First-principles data

With r2SCAN+rVV10, we obtain for BaSbBr (space group P2₁/m, no. 11) an ε2 at 3 eV excluding the intraband (Drude) term of 4.1 and an ε2 at 5 eV excluding the intraband (Drude) term of 4.8.

Calculations on BaNi(PO₄)₂ (space group C2/m, no. 12) with r2SCAN+U yield a formation energy per atom of -2.3 eV/atom.

With DFT (r2SCAN), we obtain for AcGaF₆ (space group R3̄m, no. 166) a volume of 13 Å^3/atom.

With DFT (r2SCAN), we obtain for TiRhPt₂ (space group P4/mmm, no. 123) a ħω_p of 4.59 eV, a root-mean-square Fermi velocity of 4.25 ×10⁵ m/s, an interconnect figure of merit ρλ of 10.9 ×10⁻¹⁶ Ω m², a lowest Drude plasma frequency of 4.48 eV, an ωp,max of 4.81 eV and a ρλ along the most favorable axis of 9.76 ×10⁻¹⁶ Ω m².

With DFT (r2SCAN), we obtain for Sr₂Zn₅Ga₃ (space group P4̄m2, no. 115) a ħω_p of 5.39 eV, a root-mean-square Fermi velocity of 7.28 ×10⁵ m/s, an interconnect figure of merit ρλ of 13.0 ×10⁻¹⁶ Ω m², a lowest Drude plasma frequency of 4.64 eV, an ωp,max of 5.73 eV and a ρλ along the most favorable axis of 11.2 ×10⁻¹⁶ Ω m².

With DFT (r2SCAN), we obtain for Sr₃Pd₂Zn₄ (space group C2/m, no. 12) a ħω_p of 4.52 eV, a root-mean-square Fermi velocity of 6.20 ×10⁵ m/s, an interconnect figure of merit ρλ of 16.2 ×10⁻¹⁶ Ω m², a lowest Drude plasma frequency of 3.61 eV, an ωp,max of 5.08 eV and a ρλ along the most favorable axis of 13.1 ×10⁻¹⁶ Ω m².

With DFT (r2SCAN), we obtain for SrAu2InAl (space group I-4m2) a NN Au–Al separation of 2.71 Å, a NN Au–In separation of 2.71 Å and a NN Sr–Au separation of 3.43 Å.

With DFT (r2SCAN), we obtain for Sc₂ZrSnN (space group P4/mmm, no. 123) a ħω_p of 3.80 eV, a root-mean-square Fermi velocity of 3.35 ×10⁵ m/s, an interconnect figure of merit ρλ of 12.6 ×10⁻¹⁶ Ω m², a lowest Drude plasma frequency of 3.54 eV, an ωp,max of 4.26 eV and a ρλ along the most favorable axis of 10.8 ×10⁻¹⁶ Ω m².

With r2SCAN+U, we obtain for NaMn2Sb3O6 (space group C2/m) a DOS(EF) (with SOC) of 0.07 per eV per atom.

With DFT (r2SCAN), we obtain for BaHgF₆ (space group R3̄m, no. 166) an electron band mass of 12.00 m_e.

With r2SCAN+rVV10, we obtain for Ge₂Br₃Cl (space group C2/m, no. 12) an occupied Cl 3p band center relative to the valence band maximum of -3.01 eV.

Calculations on SrRh₆SiBi₃ (space group P6̄m2, no. 187) with DFT (r2SCAN) yield a shear modulus μ of 57.3 GPa, a Young's modulus E of 151 GPa, a negative ratio of transverse to axial strain of 0.32, a ρ of 11.1 g/cm³, an incompressibility K of 140 GPa and a universal anisotropy factor AU of 0.13.

With r2SCAN with spin–orbit coupling, we obtain for WTeO₆ (space group P2₁/c, no. 14) a spin splitting of the valence band of 0.00 meV, a coefficient α of the SOC-induced valence-band spin splitting of 0.00 eV Å, a spin-orbit-induced spin splitting in the conduction band of 0.00 meV and a conduction-band spin-splitting coefficient α of 0.00 eV Å.

With DFT (r2SCAN), we obtain for Zr2WB6 (space group P6/mmm) an average QTAIM atomic volume of Zr of 11.3 Å³, an average QTAIM atomic volume of W of 13.6 Å³ and an average QTAIM atomic volume of B of 8.5 Å³.

With DFT (r2SCAN), we obtain for Ni6In2N (space group P4/mmm) a Vzz(In) of 0.65 ×10²¹ V/m², a quadrupole asymmetry parameter for indium of 0.00, an abs(CQ) for In of 12.2 MHz, a highest In NQR frequency of 2.03 MHz, a Vzz(N) of 1.42 ×10²¹ V/m² and a quadrupole asymmetry parameter for nitrogen of 0.00.

With DFT (r2SCAN), we obtain for CaBeTeO₅ (space group C2/c, no. 15) a formation energy per atom of -2.2 eV/atom.

With r2SCAN+rVV10, we obtain for Ba2AgSi (space group R3m) an average QTAIM atomic volume of Ba of 44.7 Å³, an average QTAIM atomic volume of Ag of 26.9 Å³ and an average QTAIM atomic volume of Si of 32.3 Å³.

With hybrid DFT (HSE06), we obtain for K₃FeAs₂ (space group Ibam, no. 72) a theoretical minimum direct band gap of 1.48 eV.

With hybrid DFT (HSE06), we obtain for RbLiCu2(SO4)2(OH)·H2O (space group Cm) a largest sphere-integrated Cu moment magnitude of 0.40 μB.

Calculations on Sr₂Cu₄As₃P (space group P4̄m2, no. 115) with DFT (r2SCAN) yield a density of states at the Fermi level of 0.35 per eV per atom.

With DFT (r2SCAN), we obtain for LaPd₉Au₃ (space group C2/m, no. 12) an occupation n_5d per Au atom of 9.7 and an occupied Au 5d band center relative to the Fermi level of -4.37 eV.

Calculations on Zr₃Te₂S₄ (space group P3m1, no. 156) with r2SCAN+rVV10 yield a volume of 26 Å^3/atom.

With DFT (r2SCAN), we obtain for the 119Sn Mössbauer spectrum of Ba2Hg3Sn (space group Cm) a Sn IS vs. CaSnO₃ or SnO₂ of 2.16 mm/s, a QS(Sn) of 0.46 mm/s, a Vzz(Sn) of -5.30 ×10²¹ V/m² and a quadrupole asymmetry parameter for tin of 0.50.

With DFT (r2SCAN), we obtain for trizinc diarsenate (space group C2/c, no. 15) an average QTAIM atomic volume of Zn of 10.9 Å³, an average QTAIM atomic volume of As of 7.7 Å³ and an average QTAIM atomic volume of O of 15.6 Å³.